the gas-phase dissociative ionization e⁻ + Mo(PhEt) → Mo + PhEt⁺ + 2 e⁻, PhEt: ethylbenzene
functional: ωB97M-V//ωB97X-D3(BJ)
remark: not checked against measurements
thermochemical threshold energy at 0 K: 9.80 eV

gas-phase ion-pair formation e⁻ + Sb(iPr)Cl2 → Sb(iPr)Cl⁺ + Cl⁻ + e⁻
functional: CCSD(T)//ωB97X-D3(BJ)
remark: not checked against measurements
thermochemical threshold energy at 0 K: 7.65 eV

gas-phase dissociative ionization e⁻ + Mo(CO)5(PMe3) → Mo(CO)5 + PMe3⁺ + 2 e⁻
functional: ωB97M-V//ωB97X-D3(BJ)
remark: not checked against measurements
thermochemical threshold energy at 0 K: 9.72 eV

the gas-phase dissociative ionization e⁻ + WF5(NHMe) → WF5 + NHMe⁺ (rearranged) + 2 e⁻
functional: ωB97M-V//ωB97X-D3(BJ)
remark: not checked against measurements
thermochemical threshold energy at 0 K: 9.07 eV

dissociative electron ionisation of an isolated RuF2(OH) molecule into RuF2⁺, neutral OH and 2 outgoing electrons
functional: PBE0-D3(BJ)//ωB97X-D3(BJ)
remark: not checked against measurements
thermochemical threshold energy at 0 K: 12.73 eV

gas-phase dissociative ionization e⁻ + ZrCp(OH)2 → Zr(OH)2 + Cp⁺ + 2 e⁻
functional: B2GP-PLYP-D3(BJ)//ωB97X-D3(BJ)
remark: not checked against measurements; a ground state's spin is unsure
thermochemical threshold energy at 0 K: 12.94 eV

the gas-phase dissociative ionization e⁻ + GaMe2Br → GaMe2 + Br⁺ + 2 e⁻
functional: PBE0-D3(BJ)//ωB97X-D3(BJ)
remark: not checked against measurements
thermochemical threshold energy at 0 K: 15.85 eV

gas-phase dissociative ionization e⁻ + AlMe2(NSi2H6) → AlMe2 + NSi2H6⁺ (rearranged) + 2 e⁻
functional: PBE0-D3(BJ)//ωB97X-D3(BJ)
remark: not checked against measurements
thermochemical threshold energy at 0 K: 10.61 eV